| Compound | Space group | System | Method | Remark | Ratio of step energies (this one's per length to that of the step along [011]) | Step formation energy per length (extrapolated to an isolated step from terraces 5.2 to 12.1 Å wide) [meV/Å] |
|---|---|---|---|---|---|---|
| Ni (nickel) | Fm-3m | step running along the [010] direction on the (100) facet, unreconstructed, one layer high | LDA on rescaled PBEsol geometries | the same calculation in r2SCAN+rVV10 missed its lab check | 1.37 | 123.6 |